DFT results

| crystal | space group | case | theory | remark | result | observed |
|---|---|---|---|---|---|---|
| BaLa<sub>2</sub>ZnS<sub>5</sub> | I4/mcm, tetragonal | Hf<sub>La</sub>, 1 in every 8 substituted | PET-OMat-S (machine-learned potential) | - | energy of substitution 2.9 eV | - |
| Sr2CaPd4Sb3 | P-4m2 | neutral Pd vacancy (site 2 of 3), 30-atom cell | hybrid DFT (HSE06) | - | density of states within about 0.4 eV of the Fermi energy 0.348 states/eV per atom | - |
| Tl<sub>2</sub>VF<sub>6</sub> | Fm-3m, cubic | neutral Tl<sub>V</sub>, calculated in a cell of 36 atoms | r2SCAN+rVV10 | doubtful: the cells may be in different spin or electronic states, so their differences needn't come from the stated change | density of states within about 0.4 eV of the Fermi energy 0.133 states/eV per atom | - |
| Ti<sub>4</sub>Si<sub>5</sub>Ge<sub>3</sub> | Cm, monoclinic | - | DFT (r2SCAN) | doubtful: the average over energy may be far from the value at the Fermi level itself, and can even change the other way | density of states within about 0.4 eV of the Fermi energy 0.286 states/eV per atom | - |
| 4H-NbSe<sub>2</sub> | P-6m2, hexagonal | Te<sub>Se</sub> (site 3 of 4), 1 in every 24 substituted | r2SCAN+D3(BJ) | - | energy of substitution 0.8 eV | - |
| Ca2InGaN2 | P4mm | neutral Ga vacancy, 24-atom cell | DFT (r2SCAN) | - | density of states within about 0.4 eV of the Fermi energy 0.299 states/eV per atom | - |
| Zr<sub>2</sub>Ru<sub>3</sub>PdSi<sub>3</sub>(010) surface | Amm2, orthorhombic | 21.7 Å thick layer | hybrid DFT (HSE06) | - | density of states within about 0.2 eV of the Fermi energy 0.387 states/eV per atom | - |
| MgZr<sub>3</sub>Co<sub>2</sub>(101) surface | P4/mmm, tetragonal | 11.8 Å thick layer | DFT (PBEsol) | - | net magnetic moment μ 0.2 μB per atom | - |
| Al<sub>2</sub>Co<sub>2</sub>Ni<sub>2</sub>CuAg | Cmmm, orthorhombic | - | DFT (r2SCAN) | - | density of states within about 0.4 eV of the Fermi energy 0.632 states/eV per atom; spin polarisation near the Fermi level -49.00 %; largest local magnetic moment (spin contribution) 1.270 μB | - |
| HfTiGe<sub>2</sub>O<sub>8</sub> | Pmmm, orthorhombic | - | HSE12+SOC | - | calculated largest spacing between adjacent energy levels near the Fermi level 3.542 eV; calculated occupied-unoccupied gap 3.542 eV | - |
| AuCu<sub>2</sub>Al<sub>3</sub> | P4/mmm, tetragonal | - | DFT (r2SCAN) | - | cell volume per atom 14 Å3/atom | - |
| Pt<sub>2</sub>Ni<sub>3</sub> | I4/mmm, tetragonal | Cu<sub>Pt</sub>, 1 in every 10 substituted | DFT (r2SCAN) | - | density of states within about 0.4 eV of the Fermi energy 1.062 states/eV per atom; spin polarisation near the Fermi level -60.68 %; total magnetic moment per cell 14.17 μB; largest local magnetic moment (spin contribution) 0.860 μB | - |
| Y<sub>2</sub>Rh<sub>3</sub>Au | R-3m, rhombohedral | Ni<sub>Au</sub>, 1 in every 4 substituted | MACE-MPA-0 (machine-learned potential) | - | energy of substitution 0.2 eV | - |
| YPdBi<sub>2</sub>(100) surface | P4/nmm, tetragonal | 4.6 Å thick layer | BLYP | doubtful: it includes the strain energy of another functional's geometry | surface energy 0.2 J m-2 | - |
| K<sub>2</sub>CdSbH(100) surface | P2<sub>1</sub>/m, monoclinic | 14.1 Å thick layer | rMS-RPBEl | - | valence band maximum below the vacuum level 1.7 eV | - |
| Mn3Ir | Pm-3m | (111) surface, 8.2 Å film | DFT (PBEsol) | doubtful: the cells may be in different spin or electronic states, so their differences needn't come from the stated change | largest local magnetic moment (spin contribution) 0.870 μB | - |
| Sn<sub>2</sub>BiSbSe<sub>5</sub> | Cm, monoclinic | neutral Sn<sub>Bi</sub>, relative to the pure elements, supercell of 36 atoms | DFT (r2SCAN) | - | defect formation energy -0.1 eV | - |
| AlSiP<sub>3</sub>(001) surface | Pnma, orthorhombic | 9.1 Å thick layer | WC | - | electron affinity (EA) 4.8 eV | - |
| 2H-WSe<sub>2</sub> | P6<sub>3</sub>/mmc, hexagonal | Li<sub>W</sub>, 1 in every 18 substituted | r2SCAN+D3(BJ) | doubtful: the moment doesn't fit the electron count, so bands are partly filled on this k-mesh | total magnetic moment per cell 2 μB; largest local magnetic moment (spin contribution) 0.167 μB | - |
| alpha′-Ag<sub>3</sub>In | - | Lu<sub>Ag</sub>, 1 in every 24 substituted | r2SCAN+SOC | doubtful | density of states within about 0.4 eV of the Fermi energy 0.319 states/eV per atom | - |
| In<sub>4</sub>Al<sub>2</sub>N<sub>5</sub>As | Cm, monoclinic | - | optB88-vdW | - | density of states within about 0.4 eV of the Fermi energy 0.077 states/eV per atom | - |
| WMoO<sub>4</sub> | C2/m, monoclinic | - | DFT (r2SCAN) | - | lattice parameter a 14.51 Å; unit-cell edge length b 2.835 Å; unit-cell parameter c 10.03 Å | - |
| AcCd<sub>2</sub>BiO<sub>6</sub> | R3, rhombohedral | - | hybrid DFT (HSE06) | doubtful | calculated largest spacing between adjacent energy levels near the Fermi level 2.317 eV | - |
| Ta<sub>4</sub>Ga<sub>2</sub>N | Pbam, orthorhombic | - | DFT (r2SCAN) | - | lattice parameter a 7.206 Å; unit-cell edge length b 9.863 Å; unit-cell parameter c 3.039 Å; density 13.49 g/cc; avg. NN distance r<sub>NN</sub> 2.308 Å; shortest nearest-neighbor distance 2.155 Å | - |
| Sr2CoReO6 | P21/c | neutral Co-on-Sr antisite, 40-atom cell | DFT (r2SCAN) | not the ground state; doubtful | mean outward NN displacement Δr around the defect -0.029 Å; largest host-atom relaxation distance 0.457 Å | - |
| FeCoGa | I4mm | - | HSE12s | - | net magnetic moment μ 1.6 μB per atom | - |
| Ca<sub>2</sub>RhAu<sub>3</sub>Ga<sub>4</sub> | P-4m2, tetragonal | neutral Rh<sub>Au</sub> (5-fold site), calculated in a cell of 30 atoms | DFT (r2SCAN) | - | density of states within about 0.4 eV of the Fermi energy 0.418 states/eV per atom | - |
| Co2PtTe6 | P-31m | - | HISS | - | density of states within about 0.2 eV of the Fermi energy 0.309 states/eV per atom | - |
| β-HfMo<sub>2</sub>O<sub>8</sub> | - | Zr<sub>Hf</sub>, 1 in every 4 substituted | DFT (r2SCAN) | - | lattice parameter a 11.46 Å; unit-cell edge length b 7.891 Å; unit-cell parameter c 7.453 Å; average bond length at the dopant site (8 nearest neighbors) 2.200 Å; change in cell volume per atom 0.308 % | - |
| FePS | P21/c | Os substituting for Fe, 1 in 12 | DFT (PBEsol) | doubtful: the cell isn't fully relaxed | calculated largest spacing between adjacent energy levels near the Fermi level 0.622 eV; calculated occupied-unoccupied gap 0.622 eV | undoped FePS (arsenopyrite type, P21/c): band gap 0.25 eV (ceramic, thermal gap, from resistivity above 500 K, resistivity vs temperature) |
| 2H-TaSe<sub>2</sub> | P6<sub>3</sub>/mmc, hexagonal | La<sub>Ta</sub>, 1 in every 8 substituted | BEEF-vdW | - | energy of substitution -0.1 eV | - |
| Co3AgCu | Pm | Au substituting for Cu (site 2 of 2), 1 in 8 | DFT (PBEsol) | - | density of states within about 0.4 eV of the Fermi energy 1.060 states/eV per atom; spin polarisation near the Fermi level -70.03 %; total magnetic moment per cell 39.92 μB; largest local magnetic moment (spin contribution) 1.743 μB | - |